## CsTlSn2Te6 (P1), temperature: 200
r2SCAN results
lattice contribution to the thermal conductivity at 200 K, maximized over direction (Boltzmann equation, r2SCAN functional): 0.24 W m⁻¹ K⁻¹
average lattice thermal conductivity κ<sub>L</sub> at 200 K without isotope scattering (Boltzmann transport equation, r2SCAN): 0.21 W m⁻¹ K⁻¹
r2SCAN BTE 4ph share of heat-carrying phonon scattering at T = 200 K: 19 %
phonon MFP at 50% of cumulative κ<sub>L</sub> at 200 K from the Boltzmann transport equation with r2SCAN: 8.1 nm
lattice thermal conductivity κ<sub>a</sub> at 200 K from r2SCAN BTE calculations: 0.17 W m⁻¹ K⁻¹
lattice thermal cond. κ<sub>latt</sub> ∥ b (T = 200 K, r2SCAN, Boltzmann eq.): 0.20 W m⁻¹ K⁻¹